Computed values

r2SCAN+rVV10 run on Ce-doped polar orthorhombic HfO2 (Pca2₁) with Ce on 12.5% of cation sites, lattice-matched to the polar phase's (111) plane under +2% biaxial strain, own minimum-energy orientation, cation disorder from a single Hf28Ce4O64 SQS finished: average Bader charge per Ce atom = 2.41 e, average Bader charge per Hf atom = 2.73 e, average Bader charge per O atom = -1.35 e
r2SCAN+rVV10 run on antipolar orthorhombic (Pbca) ZrO2 with Ce on 6.25% of the cation sites, clamped to the polar phase's (001) plane at +3% biaxial strain, in its own lowest orientation, one quasi-random Zr30Ce2O64 cell finished: average Bader charge per Ce atom = 2.41 e, average Bader charge per Zr atom = 2.69 e, average Bader charge per O atom = -1.33 e